DFT results

At the r2SCAN+rVV10 level, the cubic magnesium sulfide (100)/spinel magnesium scandium sulfide (110) interface shows an interfacial work of separation of 0.468 J m-2, a shortest film–substrate distance of 2.55 Å and an interfacial dipole energy of -0.313 eV.
According to r2SCAN+rVV10, Fm-3m PaN(111) on Pn-3m Cu2O(111) (remark: this method failed a lab check: work of separation) has an interfacial work of separation of 5.06 J m-2.
According to r2SCAN+rVV10, the tetragonal zinc tin phosphide (110)/cubic indium phosphide (110) interface has an interfacial work of separation of 1.73 J m-2, a shortest film–substrate distance of 2.36 Å and an interfacial dipole energy of 0.139 eV.
According to r2SCAN+rVV10, the cubic gallium nitride (110)/rhombohedral antimony telluride (0001) interface has an interfacial work of separation of 0.373 J m-2, a shortest film–substrate distance of 3.00 Å and an interfacial dipole energy of 0.414 eV.
According to r2SCAN+rVV10, the hexagonal Nb₅N₆(0001)/fcc rhodium(111) interface has an interfacial work of separation of 2.90 J m-2, a shortest film–substrate distance of 2.39 Å and a contact potential difference Φ(Nb₅N₆) − Φ(Rh) of -1.78 eV.
At the r2SCAN+rVV10 level, the α-CdP₂(010)/monoclinic hafnium oxide (10-1) interface shows an interfacial work of separation of 0.610 J m-2, a shortest film–substrate distance of 2.20 Å and an interfacial dipole energy of 0.504 eV.
According to r2SCAN+rVV10, Fd-3m Ca2Ta2O7(110) on F-43m SiC(110) has an interfacial work of separation of 1.28 J m-2, a shortest film–substrate distance of 1.68 Å and an interfacial dipole energy of -1.51 eV.
According to r2SCAN+rVV10, the rhombohedral aluminum carbide (0001)/trigonal lanthanum oxide (0001) interface has an interfacial work of separation of 0.943 J m-2, a shortest film–substrate distance of 1.89 Å and an interfacial dipole energy of 0.595 eV.
At the r2SCAN+rVV10 level, Cmcm KCuO2(110) on F-43m InP(110) shows an interfacial work of separation of 0.558 J m-2, a shortest film–substrate distance of 2.25 Å and an interfacial dipole energy of -2.57 eV.
According to r2SCAN+rVV10, Pnma NiGe(001) on P-6m2 WC(10-10) has an interfacial work of separation of 2.98 J m-2, a shortest film–substrate distance of 1.94 Å and a contact potential difference Φ(NiGe) − Φ(WC) of -0.929 eV.
At the r2SCAN+rVV10 level, the rhombohedral cesium dichloroiodide (01-12)/cubic gallium arsenide (110) interface shows an interfacial work of separation of 0.556 J m-2, a shortest film–substrate distance of 2.21 Å and an interfacial dipole energy of 0.732 eV.
According to r2SCAN+rVV10, the tetragonal tetrapalladium sulfide (001)/bcc tungsten(100) interface has an interfacial work of separation of 5.48 J m-2, a shortest film–substrate distance of 2.64 Å and a contact potential difference Φ(Pd₄S) − Φ(W) of 0.349 eV.